Computed values

BEEF-vdW gives Sc<sub>5</sub>As<sub>4</sub>Se (110) in I4/m, no. 87 (18.1 Å thick film) a density of electronic states g(E) within roughly 0.2 eV on either side of the Fermi level of 0.258 states/eV per atom.
DFT (PBEsol) gives Ag<sub>5</sub>MgCa in I-4m2, no. 119 (remark: doubtful) a density of electronic states g(E) within roughly 0.2 eV on either side of the Fermi level of 0.396 states/eV per atom.
DFT-LDA predicts that Nb<sub>2</sub>ZrN (100) in P4/nmm, no. 129 (4.9 Å thick film) has a density of electronic states g(E) within roughly 0.2 eV on either side of the Fermi level of 0.789 states/eV per atom.
DFT (PBEsol) gives Ge<sub>3</sub>Si<sub>2</sub>C (11-20) in P3m1, no. 156 (5.5 Å thick film) a density of electronic states g(E) within roughly 0.2 eV on either side of the Fermi level of 0.224 states/eV per atom.